{"compound": "TiCoCu", "space_group": "I4mm", "system": "at 2.5 GPa", "method": "TM", "average DOS within approximately ±0.2 eV of the Fermi level [states/eV per atom]": 0.696, "average Fermi velocity [10⁵ m/s]": 2.303, "spin polarization near EF [%]": -43.62, "largest atomic spin magnetic moment [μB]": 0.877}
{"compound": "MoB3", "space_group": "R-3m", "system": "at the lattice parameters of CrB3", "method": "r2SCAN meta-GGA", "average DOS within approximately ±0.2 eV of the Fermi level [states/eV per atom]": 0.200}
{"compound": "Ga4CuPd3La2", "space_group": "P-4m2", "system": "-2.4% uniaxial strain parallel to [100]", "method": "r2SCAN meta-GGA", "average DOS within approximately ±0.2 eV of the Fermi level [states/eV per atom]": 0.601, "uniaxial tensile stress (negative in compression) [GPa]": -2.009}
{"compound": "Ag2ZnPd4", "space_group": "Immm", "method": "DFT (PBEsol)", "average DOS within approximately ±0.2 eV of the Fermi level [states/eV per atom]": 0.608}
{"compound": "CoMo4Ti5", "space_group": "P4/mmm", "method": "vdW-DF-C09", "average DOS within approximately ±0.2 eV of the Fermi level [states/eV per atom]": 1.382, "spin polarization near EF [%]": -1.16, "largest atomic spin magnetic moment [μB]": 0.352}
{"compound": "InAu2Pd", "space_group": "P3m1", "system": "-1.5% uniaxial strain parallel to [11-20]", "method": "r2SCAN meta-GGA", "average DOS within approximately ±0.2 eV of the Fermi level [states/eV per atom]": 0.355, "average Fermi velocity [10⁵ m/s]": 7.662, "energy relative to the unstrained structure [meV/atom]": -0.487, "uniaxial tensile stress (negative in compression) [GPa]": 0.194}
{"compound": "Sn2CoLa6", "space_group": "P-62m", "system": "(0001) plane strained biaxially by -0.75%", "method": "DFT (PBEsol)", "average DOS within approximately ±0.2 eV of the Fermi level [states/eV per atom]": 1.273, "energy relative to the unstrained structure [meV/atom]": 0.676, "mean in-plane stress σ∥ (positive = tensile) [GPa]": -0.568}
{"compound": "Au3Cu3Ni2", "space_group": "P2/m", "system": "at the lattice parameters of Pt2Cu3Au3", "method": "r2SCAN meta-GGA", "average DOS within approximately ±0.2 eV of the Fermi level [states/eV per atom]": 0.594, "spin polarization near EF [%]": -50.47, "largest atomic spin magnetic moment [μB]": 0.867}
{"compound": "Rh3Mn2Ge", "space_group": "P-3m1", "system": "at a pressure of 3 GPa", "method": "r2SCAN meta-GGA", "average DOS within approximately ±0.2 eV of the Fermi level [states/eV per atom]": 0.250, "spin polarization near EF [%]": 55.28, "largest atomic spin magnetic moment [μB]": 3.921, "orbital moment m_orb of the most strongly magnetic element [μB]": 0.014}
{"compound": "SmBaGe2", "space_group": "Cmcm", "method": "HSE06 hybrid DFT", "average DOS within approximately ±0.2 eV of the Fermi level [states/eV per atom]": 0.326, "spin polarization near EF [%]": 24.90, "largest atomic spin magnetic moment [μB]": 5.825}
{"compound": "OsCl2F6", "space_group": "R-3", "method": "optB88-vdW+SOC", "remark": "doubtful: the average over energy may be far from the value at the Fermi level itself, and can even change the other way", "average DOS within approximately ±0.2 eV of the Fermi level [states/eV per atom]": 0.712}
{"compound": "SrCo3", "space_group": "R-3m", "system": "on the lattice of SrCu3", "method": "HSE06 hybrid DFT", "average DOS within approximately ±0.2 eV of the Fermi level [states/eV per atom]": 0.525, "spin polarization near EF [%]": -41.63, "largest atomic spin magnetic moment [μB]": 2.012}
{"compound": "CoTi7", "space_group": "Im-3m", "method": "r2SCAN meta-GGA", "average DOS within approximately ±0.2 eV of the Fermi level [states/eV per atom]": 1.799}
{"compound": "Sc3Sn", "space_group": "Pm-3m", "method": "DFT (PBEsol)", "average DOS within approximately ±0.2 eV of the Fermi level [states/eV per atom]": 1.997, "average Fermi velocity [10⁵ m/s]": 1.775}
{"compound": "Ge2Ga2Te5", "space_group": "P-3m1", "method": "rev-vdW-DF2", "average DOS within approximately ±0.2 eV of the Fermi level [states/eV per atom]": 0.382}
{"compound": "RhScGe", "space_group": "P-62m", "system": "-1.6% uniaxial strain parallel to [11-20]", "method": "HSE06 hybrid DFT", "average DOS within approximately ±0.2 eV of the Fermi level [states/eV per atom]": 0.248, "energy relative to the unstrained structure [meV/atom]": 2.950, "uniaxial tensile stress (negative in compression) [GPa]": -3.686}